Ni4CuAl3 (space group R-3m) by r2SCAN => shear modulus 53.6 GPa, Young's modulus 146 GPa
TiOSe (space group P2₁3) by r2SCAN+rVV10 => volume 14.1 Å³ per atom
Li3BiO4 (space group P42/mnm) by r2SCANh => net moment 0.00 μB per atom
lithium tetrafluoroantimonate (LiSbF₄) (space group I4₁/a) by r2SCAN+rVV10 => net moment 0.00 μB per atom
ScNi₅ (space group F4̄3m) by r2SCAN => largest atomic moment 0.86 μB, magnetisation 0.36 T, size of the spin polarisation at Fermi level 79 %, lead of parallel spins over the best other order 16 meV per magnetic atom
NaBaTa₂O₆ (space group P4/mmm) by r2SCAN, quasi-harmonic to first order => mean linear thermal expansion at 300 K by r2SCAN 6.1 10⁻⁶/K, mean linear thermal expansion from 300 to 1000 K by r2SCAN 7.2 10⁻⁶/K, mean Grüneisen parameter at 300 K by r2SCAN 1.41, thermal pressure coefficient at 300 K by r2SCAN 3.63 MPa/K
manganese tungstate (MnWO₄) (space group P2/c) by PBE => net moment 0.00 μB per atom
FrAgAt2 (space group P4/nmm) by r2SCAN+rVV10 => energy of formation -0.84 eV per atom
Bi₂Se₂S (space group R3̄m) by r2SCAN+rVV10 => theoretical band gap 0.59 eV
AgFeF₄ (space group R3̄) by r2SCAN => energy of formation -2.12 eV per atom
Na₂PtO₂ (space group Immm) by r2SCAN => net moment 0.00 μB per atom
LaMoAsH (space group P4/nmm) by r2SCAN => density 7.21 g/cm³, cohesive energy 4.45 eV/atom, states at Fermi level 0.487 per eV per atom
Li2MnTeO6 (space group R3) by r2SCAN+U => largest atomic moment 2.61 μB, magnetisation 0.00 T, lead of parallel spins over the best other order -1 meV per magnetic atom
Ba₂AcBiO₆ (space group Fm3̄m) by r2SCANh => theoretical least direct gap 4.08 eV, density 7.48 g/cm³, energy above competing phases 50 meV/atom
LiTl(CO₃)₂ (space group R3̄) by r2SCAN => net moment 0.00 μB per atom
Cs₄NbSbCl₁₂ (space group P4/mmm) by r2SCAN+rVV10 => net moment 0.00 μB per atom